DFT-PBEsol run on ZnCaO₂ (Pmmn), +2.4% equibiaxial strain in (001), other strain components zero finished: calculated energy gap = 2.16 eV
HSE12s run on Pb3MoO6 (C2/m), -2% biaxial strain in the (001) plane finished: calculated energy gap = 2.12 eV
DFT (r2SCAN) run on InTiBr₆ (R3̄) finished: elastic constant C33 = 55.00 GPa, elastic constant C44 = 22.29 GPa, VRH Poisson's ratio = 0.209, polycrystalline P-wave velocity = 3.215 km s⁻¹, vt (polycrystal) = 1.949 km s⁻¹, θD from the mean sound velocity = 209.6 K
SCAN run on Sr₂Ca₂SiGe (P4̄m2), under an applied pressure of 1.5 GPa finished: calculated minimum vertical band gap = 0.576 eV
DFT (LDA) run on MnGe2 (P4/mmm), spins ferromagnetic finished: mean density of states in a window of roughly ±0.4 eV centred on EF = 0.734 states/eV per atom, spin polarisation in the vicinity of the Fermi level = -14.04 %, maximum spin magnetic moment on a single atom = 0.311 Bohr magnetons
DFT-PBEsol run on NiTeO (P4/nmm) finished: formation energy from the elements = -0.37 eV atom⁻¹
DFT-PBEsol run on VNbO₄ (Pmc2₁) finished: formation energy from the elements = -2.47 eV atom⁻¹
PET-OMat-S (machine-learned potential) run on Cr₅V₃ (Im3̄m) (remark: without LO-TO splitting) finished: highest Γ-point phonon frequency = 325 cm⁻¹
DFT-PBEsol run on ZrUCsTe₅ (Pmma), strained +1.5% in shear between [001] and [010] (remark: doubtful) finished: net magnetization = 0.21 μB per atom
HSE12s run on Hf2Ti4NiSb (Pm), +1.6% biaxial strain in the (100) plane finished: atomic volume = 18.0 Å^3/atom
HLE17 run on Ag3SO4F (P-43m), -3.6% biaxial strain in the (001) plane finished: hole eff. mass (directional harmonic avg.) = 1.560 m₀
hybrid DFT (HSE06) run on Ti6Ge2Si (P-62m) finished: atomic volume = 15.9 Å^3/atom
PET-OMat-S (machine-learned potential) run on FeSbO4 (C2) finished: θD from the mean sound velocity = 226.4 K
rVV10 run on BiSn₂Au₆Ni₃ (P3m1) (remark: doubtful: it includes the strain energy of another functional's geometry) finished: formation energy from the elements = 0.07 eV atom⁻¹
DFT (r2SCAN) run on CoGaF₆ (R3̄), uniaxial strain ε = -0.75% along [0001] finished: strain averaged over the two transverse directions = 0.376 %
rVV10 run on W₃ReS₇Te (P3m1) (remark: doubtful) finished: mean density of states in a window of roughly ±0.4 eV centred on EF = 0.343 states/eV per atom, spin polarisation in the vicinity of the Fermi level = 10.84 %, maximum spin magnetic moment on a single atom = 0.370 Bohr magnetons